Computed values

r2SCAN meta-GGA predicts that pyrite-type As2Pd has a formation enthalpy of -0.34 eV per atom.